Formula; System; Method; Remark; Result
glassy InGaZnO4; "In atom (bonded to 5 O; 3.27 Å from the defect) at interstitial H (charge -1; as H on metal; nearest metals Ga at 1.6 Å, Ga at 2.1 Å, Zn at 3.3 Å, In at 3.3 Å and Ga at 3.3 Å)"; LAK on r2SCAN geometries; "such values missed their lab check, which had only other elements; a learned potential made the glass; usually not the lowest form at this charge"; ¹¹⁵In quadrupolar coupling constant C_Q 279 MHz
amorphous In-Ga-Zn oxide (In:Ga:Zn = 3:1:2); "In atom (bonded to 5 O; 2.83 Å from the defect) at interstitial H (charge -1; as a hydroxyl; nearest metals In at 2.7 Å, In at 2.8 Å, In at 2.8 Å, Ga at 2.9 Å and Zn at 3.3 Å)"; r²SCAN; "such values missed their lab check, which had only other elements; a learned potential made the glass; it may ionize in a larger cell; metals trap two of the electrons, and in HSE06 such forms are almost never as stable as charge +1"; "¹¹⁵In quadrupolar coupling constant C_Q -274 MHz; quadrupole asymmetry parameter η 0.45"
a-InGaZnO (In:Ga:Zn = 3:1:1); In atom (bonded to 6 O at 2.05 to 2.47 Å), melt-quench model no. 1, without defects; LAK on r2SCAN geometries; "such values missed their lab check, which had only other elements; a learned potential made the glass"; ¹¹⁵In quadrupolar coupling constant C_Q 287 MHz
glassy In2O3; In atom (bonded to 5 O at 2.05 to 2.23 Å), melt-quench model no. 2, without defects; r²SCAN; "such values missed their lab check, which had only other elements; a learned potential made the glass"; "¹¹⁵In quadrupolar coupling constant C_Q -140 MHz; quadrupole asymmetry parameter η 0.37"